hybrid DFT (HSE06) run on LiCuGa2Te4 (space group I-4, tetragonal) finished: volume per atom = 28.6 Å^3/atom